{"formula": "orthorhombic Hf4N(0 0 1) slab", "sg": "Pmna", "xc": "RPBE", "energy of adsorption of CO (GGA-RPBE) [eV]": -2.64}
{"formula": "rhombohedral In3Te2(01-15) slab", "sg": "R-3m", "xc": "RPBE", "remark": "relaxed again to a volume 13% larger than its try's", "energy of adsorption of CO (GGA-RPBE) [eV]": -0.02, "energy of adsorption of COOH (GGA-RPBE) [eV]": 0.26, "difference in adsorption energies ΔΔE_ads(CO − COOH) at the RPBE level [eV]": -0.28}
{"formula": "trigonal Ti2Ta3Mo4(11-20) slab", "sg": "P-3m1", "xc": "RPBE", "energy of adsorption of CO (GGA-RPBE) [eV]": -1.952}
{"formula": "hexagonal Ti4SiN3(0001) slab", "sg": "P63/mmc", "case": "slab: large", "xc": "RPBE", "energy of adsorption of CO (GGA-RPBE) [eV]": -2.527}
{"formula": "orthorhombic PdAu2Se(0 0 1) slab", "sg": "Cmcm", "xc": "RPBE", "energy of adsorption of CO (GGA-RPBE) [eV]": -0.71, "energy of adsorption of COOH (GGA-RPBE) [eV]": -0.26, "difference in adsorption energies ΔΔE_ads(CO − COOH) at the RPBE level [eV]": -0.44}
{"formula": "tetragonal CoCdIn2(1 1 1) slab", "sg": "P42/mnm", "xc": "RPBE", "remark": "relaxed again to a volume 9% larger than its try's", "energy of adsorption of CO (GGA-RPBE) [eV]": -1.84, "energy of adsorption of COOH (GGA-RPBE) [eV]": -0.77, "difference in adsorption energies ΔΔE_ads(CO − COOH) at the RPBE level [eV]": -1.07}
{"formula": "triclinic Mn3MoS6(-2 1 3) slab", "sg": "P-1", "xc": "RPBE", "energy of adsorption of CO (GGA-RPBE) [eV]": -0.50}
{"formula": "tetragonal La2Rh2Cd(2 0 1) slab", "sg": "P4/mbm", "xc": "RPBE", "energy of adsorption of CO (GGA-RPBE) [eV]": -1.738}
{"formula": "Rb3Mo15Se17", "sg": "P63/m", "case": "(10-10) surface", "xc": "RPBE", "energy of adsorption of CO (GGA-RPBE) [eV]": -1.04}
{"formula": "Ti3InO", "sg": "Cmcm", "case": "(130) surface", "xc": "RPBE", "energy of adsorption of CO (GGA-RPBE) [eV]": -2.42}
{"formula": "HfTiN2", "sg": "R-3m", "case": "(10-14) surface", "xc": "RPBE", "energy of adsorption of CO (GGA-RPBE) [eV]": -0.688}
{"formula": "NiAuIn2", "sg": "Fm-3m", "case": "(211) surface", "xc": "RPBE", "remark": "relaxed again to a volume 10% larger than its try's", "energy of adsorption of CO (GGA-RPBE) [eV]": -1.20, "energy of adsorption of COOH (GGA-RPBE) [eV]": -0.54, "difference in adsorption energies ΔΔE_ads(CO − COOH) at the RPBE level [eV]": -0.66}
{"formula": "mitrofanovite Pt3Te4(0001) slab", "xc": "RPBE", "energy of adsorption of CO (GGA-RPBE) [eV]": -0.01, "energy of adsorption of COOH (GGA-RPBE) [eV]": 0.63, "difference in adsorption energies ΔΔE_ads(CO − COOH) at the RPBE level [eV]": -0.64}
{"formula": "cubic WRu2Zn(1 1 0) slab", "sg": "Fm-3m", "xc": "RPBE", "energy of adsorption of CO (GGA-RPBE) [eV]": -1.84}
{"formula": "rhombohedral K3Pd3P2(0001) slab", "sg": "R-3m", "xc": "RPBE", "remark": "relaxed again to a volume 10% larger than its try's", "energy of adsorption of CO (GGA-RPBE) [eV]": -0.798}
{"formula": "orthorhombic La2Pt3Si(1 1 1) slab", "sg": "Pmm2", "xc": "RPBE", "energy of adsorption of CO (GGA-RPBE) [eV]": -0.995}